{"formula": "Ga5InSr3Ba2", "sg": "P-6m2", "case": "cadmium at the gallium position (3-fold site), 1 in every 20 substituted", "xc": "DFT-r2SCAN", "unit-cell edge length a [Å]": 5.939, "cell length c [Å]": 10.72, "⟨d_NN⟩ (dopant site, 3-fold coordination) [Å]": 2.763, "relative variation of the volume per atom [%]": 0.951}
{"formula": "CrBaO4", "sg": "I4_1/a", "experiment": "CrBaO4 (hashemite, Pnma): density = 4.5 g/cm³", "xc": "DFT-HSE06", "unit-cell edge length a [Å]": 5.344, "cell length c [Å]": 13.22, "density ρ [g/cm^3]": 4.458, "mean nearest-neighbor separation [Å]": 1.825, "average bond length from Ba to its 8 closest atoms [Å]": 2.798}
{"formula": "wurtzite-stannite CdCu2GeS4", "case": "bismuth at the cadmium position, 1 in every 4 substituted", "xc": "DFT-r2SCAN", "unit-cell edge length a [Å]": 7.806, "lattice constant b [Å]": 6.527, "cell length c [Å]": 6.340, "⟨d_NN⟩ (dopant site, 4-fold coordination) [Å]": 2.827, "relative variation of the volume per atom [%]": 2.012}
{"formula": "NiRbBr3", "sg": "P6_3/mmc", "experiment": "a = 7.268, c = 6.208 Å (2H-BaNiO3 type)", "xc": "DFT-HSE06", "remark": "not the ground state", "unit-cell edge length a [Å]": 7.461, "cell length c [Å]": 6.306, "density ρ [g/cm^3]": 4.194, "mean nearest-neighbor separation [Å]": 2.799, "shortest interatomic distance [Å]": 2.566}